Simulation summary

Q: What does RPBE//r2SCAN+rVV10 give for the etch step (*NH)3SiF + HF(g) + HF(g) → (*NH)2SiF2 + *NH2 + HF(g) (HF breaking the Si-N back bond, with a second HF as the proton's relay; NH in place of three of the site's O neighbours) on α-cristobalite SiO2(101) with 4.9 single silanols per nm² (1.63 nm² cell) (remark: not checked against measurements; a proton is already shared or passed in the adsorbed state)?
A: The pre-reaction coadsorption energy of both molecules, negative when bound is -0.54 eV.

Q: What does HSE06 ΔSCF on r2SCAN geometries give for an O atom (neighbours Zn at 1.95 Å (which has 4 O), Zn at 1.95 Å (4 O), In at 2.08 Å (6 O), In at 2.53 Å (5 O); 2.95 Å from the defect) at an O vacancy holding one H (charge -1; as H on metal; the missing O was bonded to 1 In and 2 Zn; nearest metals Zn at 1.7 Å, Zn at 1.9 Å, In at 2.1 Å, Zn at 3.3 Å and Zn at 3.5 Å) in a-InZnO (In:Zn = 1:1) (remark: not checked against measurements; a learned potential made the glass; it may ionize in a larger cell; metals trap two of the electrons, and in HSE06 such forms are almost never as stable as charge +1; without the cell's charged background, about 0.2 eV higher per unit of positive charge)?
A: The O 1s core-level shift (CLS) from the mean O binding energy in the pristine film is -0.03 eV.

Q: What does r2SCAN with semicore states give for an O atom (bonded to 3 In and 1 Zn at 2.07 to 2.31 Å) in a-InZnO (In:Zn = 1:2) (melt-quench model no. 5, without defects) (remark: such values missed their lab check; a learned potential made the glass)?
A: The ¹⁷O C_Q is -2.45 MHz.

Q: What does PBEsol (partly with r2SCAN force constants) + T-matrix and Boltzmann transport give for the point defect Ni_i in wurtzite AlN (space group P6_3mc, #186) (1×10²⁰ defects per cm³ in the +1 charge state, 1 unpaired spin each, without phonon-carrier scattering, isotropic average) (remark: the same calculation in r2SCAN missed its lab check on dopants that give free carriers; the defect's scattering is probably a little low; leaves out scattering by the defect's spin or reorientation; sensitive to a small gap between the defect's levels)?
A: The κ_lat(200 K) is 134 W/(m K), the κ_lat(400 K) is 85.9 W/(m K) and the κ_lat(600 K) is 64.4 W/(m K).

Task: estimate the r2SCAN result for a Ga atom (neighbours O at 1.87, 1.88, 1.90 and 1.92 Å; nearest metal Ga at 2.94 Å; 2.16 Å from the defect) at an O vacancy (charge +2; the missing O was bonded to 3 Ga; nearest metals Ga at 1.9 Å, Ga at 2.2 Å, Ga at 2.3 Å, Ga at 3.0 Å and Ga at 3.5 Å) in a-GaZnO (Ga:Zn = 5:1) (remark: such values missed their lab check; a learned potential made the glass).
Answer: gallium-71 quadrupolar coupling C_Q 30.9 MHz and asymmetry parameter of the nuclear quadrupole interaction 0.12

Task: estimate the r2SCAN result for the P_Te-P_Te complex in cubic CdTe (charge +1, C2v symmetry, local vibrational mode: the 2nd highest of 5, shared by the defect's P and P).
Answer: fraction of the mode's kinetic energy on one of the two P atoms of the defect 0.47, mode kinetic energy fraction on the second of the defect's two P atoms 0.47 and vibration angle from a ⟨110⟩ direction for one of the two defect P atoms 0 degrees

Task: estimate the r2SCAN + T-matrix and Boltzmann transport result for the point defect Fe_i in cubic C (space group Fd-3m, #227) (+2 charge state, 1 × 10²⁰ defects per cm³, excluding phonon scattering by free carriers) (remark: this method missed its lab check on dopants that give free carriers).
Answer: LTC at room temperature with the defect modelled as massless and altering only the interatomic force constants 418 W/(m K)

Q: What does r2SCAN ΔSCF on HSE06 geometries give for a Si atom (bonded to 1 F at 1.67 Å and 2 O at 1.70 to 1.86 Å; bonded to the added F; 1.8 Å into the amorphous SiO2 from the interface) at an O vacancy with added 2 F (charge -2; 0.2 Å into the amorphous SiO2 from the interface) in a stack of monoclinic HfO2(001) on amorphous SiO2 (remark: atoms' shifts narrowly missed their lab check; one small model of the interface; atoms move off their sites; the frozen core made Si's shifts 12% too large in test molecules)?
A: The Si 2p CLS vs. mean BE inside defect-free a-SiO2 is -3.57 eV.

Q: What does RPBE//rev-vdW-DF2 give for the reaction Al(CH3)3* → Al(CH3)2* + CH3* on Al-terminated RuAl(100) precovered with 1.9 tmm per nm² (1.07 nm² cell, tmm: trimethylenemethane) (remark: this method puts whole depositions too far uphill)?
A: The surface reaction energy ΔE, each adsorbate in its own cell is 0.20 eV.

Q: What does LAK on r2SCAN geometries give for an O atom (bonded to 3 In and 1 Zn; 2.25 Å from the defect) at interstitial H (charge -1; as H on metal; nearest metals In at 1.7 Å, In at 2.5 Å, In at 3.1 Å, In at 3.3 Å and In at 3.4 Å) in a-InZnO (In:Zn = 5:1) (remark: such values missed their lab check; a learned potential made the glass; usually not the lowest form at this charge; includes a lasting rearrangement of the glass)?
A: The ¹⁷O C_Q is 3.68 MHz.

Task: estimate the HSE06 result for Os on Ti's site in tetragonal SrTiO3 (space group I4/mcm) (charge +2, spin 1, about C1 symmetry, nucleus: O with 2 Ti at 1.87 to 2.05 Å and 2 Sr at 2.69 to 2.70 Å, 4.29 Å from the atom with the most spin) (remark: some of the distortion may be the host's own).
Answer: isotropic hyperfine parameter a for ¹⁷O -0.69 MHz, anisotropic ¹⁷O hyperfine coupling constant b (A∥ = a + 2b) -0.74 MHz, ¹⁷O quadrupole coupling constant -0.99 MHz, nuclear quadrupole coupling asymmetry η 0.20, Voronoi spin population of the atom 0.008 electrons and local p-channel spin population (PAW-sphere projection) 0.006 electrons

Q: What does PBEsol give for the band of the Si-H stretch of SiH bonded to three Si (one mode per cell) at the reacting site after the step Si2H6(g) → SiH3* + SiH3* (at two bonded surface atoms (bare Si and bare Ge)) on H/Si(110) (H-capped everywhere but the reacting site) (A_cell = 1.3 nm²) (remark: not checked against measurements; the product may have lower forms)?
A: The IR intensity per cell with the field normal to the surface is 5.4 km/mol.